{"formula": "hexagonal BaBr₂", "sg": "P-62m", "xc": "DFT (r2SCAN)", "average high-frequency dielectric constant": 3.454, "direction-averaged n(0)": 1.859, "refractive index difference n_e − n_o": -0.025, "measured": "BaBr2 (Pnma): refractive index = 1.793 (at 589 nm)"}
{"formula": "LiSrTlCl₆", "sg": "P312", "xc": "DFT (r2SCAN)", "average high-frequency dielectric constant": 3.166, "direction-averaged n(0)": 1.779}
{"formula": "CaBi₂SnO₆", "sg": "R3", "case": "under uniaxial strain of +0.5% in the [11-20] direction", "xc": "r2SCAN+D3(BJ)-ATM", "average high-frequency dielectric constant": 5.034, "direction-averaged n(0)": 2.244}
{"formula": "Cd₅MgS₄TeSe", "sg": "Pm", "xc": "DFT (r2SCAN)", "remark": "doubtful", "average high-frequency dielectric constant": 5.648, "direction-averaged n(0)": 2.377}
{"formula": "Mg2PbSnS4", "sg": "Pmm2", "xc": "DFT (PBEsol)", "remark": "doubtful", "average high-frequency dielectric constant": 10.93, "direction-averaged n(0)": 3.306}
{"formula": "LiBSe₂", "sg": "I-42d", "xc": "SOGGA", "average high-frequency dielectric constant": 6.431, "direction-averaged n(0)": 2.536, "refractive index difference n_e − n_o": 0.024}
{"formula": "BaSrZr2O6", "sg": "Imm2", "xc": "DFT (r2SCAN)", "average high-frequency dielectric constant": 4.368, "direction-averaged n(0)": 2.090}
{"formula": "NaLuPoTe", "sg": "R-3m", "case": "(2,2) superlattice", "xc": "DFT (PBEsol)", "average high-frequency dielectric constant": 8.660, "direction-averaged n(0)": 2.943}
{"formula": "orthorhombic perovskite MgTiO₃", "sg": "Pnma", "xc": "DFT (PBEsol)", "average high-frequency dielectric constant": 6.215, "direction-averaged n(0)": 2.493, "measured": "MgTiO3 (geikielite (hexagonal), R-3): refractive index = 2.19 (mean index)"}
{"formula": "MgCdZn₂S₄", "sg": "Cm", "xc": "DFT (r2SCAN)", "average high-frequency dielectric constant": 4.986, "direction-averaged n(0)": 2.233}
{"formula": "CaBi2O6", "sg": "P-31m", "xc": "DFT (PBEsol)", "average high-frequency dielectric constant": 4.748, "direction-averaged n(0)": 2.179}
{"formula": "La₂YTl₃Se₆", "sg": "C2/m", "xc": "DFT (r2SCAN)", "average high-frequency dielectric constant": 7.020, "direction-averaged n(0)": 2.650}